{"compound": "hcp aluminum", "system": "substitutional Au dopant (Au_Al), 1 in 36", "method": "DFT-r2SCAN", "energy of substitution [eV]": -0.34}
{"compound": "α-tellurium dioxide", "space_group": "P4₁2₁2", "system": "substitutional P on the Te site (P_Te), 1 in 8", "method": "r2SCAN+rVV10", "remark": "doubtful: it includes the strain energy of another functional's geometry", "energy of substitution [eV]": -1.99}
{"compound": "potassium niobate", "space_group": "Amm2", "system": "substitutional Ir on the Nb site (Ir_Nb), 1 in 6", "method": "DFT-PBEsol", "energy of substitution [eV]": 7.66}
{"compound": "CoPdGe4", "space_group": "R-3m", "system": "Ir substituting for Co, 1 in 4", "method": "r2SCAN+rVV10", "energy of substitution [eV]": -0.42}
{"compound": "La₂Cu₄AlSn₃", "space_group": "C222", "system": "substitutional Zn on the Sn site (Zn_Sn) (4-fold site), 1 in 9", "method": "DFT-r2SCAN", "energy of substitution [eV]": 0.55}
{"compound": "nickel", "system": "substitutional As dopant (As_Ni), 1 in 27", "method": "DFT-r2SCAN", "remark": "doubtful: it includes the strain energy of another functional's geometry", "energy of substitution [eV]": -0.39}
{"compound": "Ga8As3Sb5", "space_group": "Amm2", "system": "Te substituting for Sb (site 3 of 4), 1 in 10", "method": "BEEF-vdW", "remark": "doubtful", "energy of substitution [eV]": -0.03}
{"compound": "TiNbCAs", "space_group": "P-3m1", "system": "N substituting for C (next to 6 Nb), 1 in 8", "method": "OFR2", "remark": "doubtful: it includes the strain energy of another functional's geometry", "energy of substitution [eV]": -0.74}
{"compound": "chalcopyrite zinc germanium phosphide", "space_group": "I-42d", "system": "substitutional Cu on the Ge site (Cu_Ge), 1 in 8", "method": "r2SCAN+rVV10", "remark": "doubtful", "energy of substitution [eV]": 1.91}
{"compound": "CaMnF₆", "space_group": "P312", "system": "substitutional La on the Ca site (La_Ca), 1 in 6", "method": "DFT-r2SCAN", "energy of substitution [eV]": -1.48}
{"compound": "Mg₂AuSn", "space_group": "P4/mmm", "system": "substitutional Ni on the Au site (Ni_Au), 1 in 8", "method": "DFT-HSE06", "energy of substitution [eV]": 0.91}
{"compound": "BiSb₂GaTe₆", "space_group": "P1", "system": "substitutional Se on the Te site (Se_Te) (site 2 of 6), 1 in 18", "method": "BEEF-vdW", "remark": "doubtful: it includes the strain energy of another functional's geometry", "energy of substitution [eV]": -0.78}